Computed values

* a free-standing (100) film of 6 cation layers cut from polar orthorhombic (Pca21) Hf0.5Zr0.5O2, polar axis c, Hf and Zr in alternate planes, 1×2 cell, bare, doped with 1 Ge for Hf per 51 Å² cell, dopants in the outermost cation layer at the face with the lower vacuum level before doping: r2SCAN on r2SCAN+rVV10 geometries (remark: the same calculation in r2SCAN+rVV10 missed its lab check; the doped film is only metastable; includes the doped film's leaving its phase with the dopants in the middle) segregation energy from the film's middle (negative if favorable) -0.553 eV per Ge